{"formula": "Rb-Pt-Tl-Pb compound RbPtTl3Pb", "sg": "Pmm2", "xc": "HSE06", "mass per unit volume [g/cm³]": 8.51, "energy relative to competing phases [meV atom⁻¹]": 59}
{"formula": "sodium silver chromium oxide NaAgCrO4", "sg": "Cmcm", "xc": "r²SCAN+rVV10", "mass per unit volume [g/cm³]": 4.40, "energy relative to competing phases [meV atom⁻¹]": 2, "cohesive energy [eV/atom]": 4.41}
{"formula": "I7 S1 Ta3", "sg": "P-3m1", "xc": "r²SCAN+rVV10", "mass per unit volume [g/cm³]": 7.20, "energy relative to competing phases [meV atom⁻¹]": 12, "cohesive energy [eV/atom]": 4.12}
{"formula": "V-Ru compound V2Ru", "sg": "I4/mmm", "xc": "r²SCAN", "mass per unit volume [g/cm³]": 8.52, "cohesive energy [eV/atom]": 5.59, "density of states at the Fermi level [per eV per atom]": 0.67}